| Formula | Symmetry | Theory | Remark | Enthalpy of formation [eV/atom] |
|---|---|---|---|---|
| orthorhombic TaW3 | Cmcm | MACE-MPA-0 (machine-learned potential) | - | -0.1 |
| tetragonal Ag2HgGeSe4 | I-42m | AM05 | - | -0.1 |
| monoclinic PbMn2I6 | C2/m | optB88-vdW | - | -0.9 |
| tetragonal In2YSi2 | I4/mmm | TPSS | doubtful: it includes the strain energy of another functional's geometry | -0.1 |
| orthorhombic MgZnGeO4 | Imma | MACE-MPA-0+D3(BJ) (machine-learned potential) | - | -2.2 |
| rhombohedral In6AlP7 | R3m | LDA | doubtful: it includes the strain energy of another functional's geometry | -0.3 |
| monoclinic LaAs2P | Pm | PET-OMat-S (machine-learned potential) | - | -0.8 |
| tetragonal LiNa2BN2 | I4/mmm | LDA | - | -0.7 |